Calculated properties

Compound, Symmetry, Case, Theory, Remark, Total magnetic moment per atom [μB per atom]
BaEu2Cu6Al3, C2/m, +3.6% biaxial strain in the (010) plane, PBEsol+SOC, -, 1.17
NiFe3O6, Cmmm, "-4.5% uniaxial strain along [001], other dimensions held", PBEsol, -, 0.24
Sc2Co9Ga, P4/mmm, -, BEEF-vdW, -, 0.92
B19 TiAu martensite, -, under uniaxial strain of +0.75% in the [010] direction, r2SCAN, -, 0.58
MnReIr₈, "P4/m, tetragonal", parallel (FM) spin order, WC, -, 0.22
L12 VPd₃, -, under uniaxial strain of +1.5% in the [001] direction, TPSS, -, 0.32
MnHfF₆, "R3̄, rhombohedral", -, PBEsol+SOC, -, 0.62
Co₇Ge, "Fm3̄m, cubic", -, BEEF-vdW, -, 1.26
NaPrRuH6, P4/nmm, -, r2SCAN+SOC, -, 0.22
MnCu₂SeO₆, "R3, rhombohedral", cell parameters taken from MnCu₂TeO₆, AM05, -, 0.10
UPb, Pm-3m, -, PBEsol+SOC, -, 1.50
Sc4Co2PdZn, R-3m, spins alternating (10-10) planes, PBEsol, -, 0.00
WPt₂Co, "Cmcm, orthorhombic", cell parameters taken from WRh₂Co, r2SCAN, -, 0.29
CrV₂S₄, "P1̄, triclinic", -, PBEsol, -, 0.00
CaCoS2O8, C2/m, "+1% uniaxial strain along [100], other dimensions held", r2SCAN, -, 0.25
PuOI, "P4/nmm, tetragonal", -, PBEsol+SOC, -, 1.56
TiNi4Pt5, P4/mmm, -, WC, doubtful, 0.27
VGeO₄, "Cmmm, orthorhombic", -, PBEsol, -, 0.16
VAsSiO, "Pmma, orthorhombic", -, PBEsol, -, 0.33
MnBAsO, Pmc21, at 12 GPa, HSE06, -, 0.02
beta-MnO2, P42/mnm, -0.75% biaxial strain in the (001) plane, HSE06, -, 0.00
SmNiRuGe2, I-4m2, -, PBEsol, -, 1.16
Mn₃MoO₆, "R3̄, rhombohedral", -, r2SCAN, -, 1.50
Cr₆In₆P₂N, "C2/m, monoclinic", -, r2SCAN, -, 1.18
Mn₃Co₂Pt₃Ni₄, "P2/m, monoclinic", [100]–[010] shear strain: +3.38%, LDA (VWN), -, 1.19
W₅Mn₃, "I4/mmm, tetragonal", -, r2SCAN, -, 0.58
SrMn₂Te₃, "P3̄m1, trigonal", -, r2SCAN, not the ground state, 1.67
FeGe2, I4/mcm, -, SCAN+rVV10, -, 0.48
Ba₂CoB₂O₆, "R3̄m, rhombohedral", +3.6% (0001) biaxial strain, HSEsol, -, 0.27
ScIrCoGe, "F4̄3m, cubic", at p = 15 GPa, LAK, doubtful: a reported test of magnetic order or of stability may not show what is said of it, 0.25
FeCoPt₄Ni₄, "P4mm, tetragonal", -, rMS-RPBEl, -, 0.96
U₂Co₃Si, "P6₃/mmc, hexagonal", -, LDA (VWN), -, 0.00